Computed values

Task: estimate the r2SCAN meta-GGA result for a dilute B solute in Nb3N (#62).
Answer: E_sol(B_N) -0.45 eV, heat of solution of boron on the nitrogen sublattice at the solubility limit 1.34 eV and volume change per B atom substituting for N 3.2 Å^3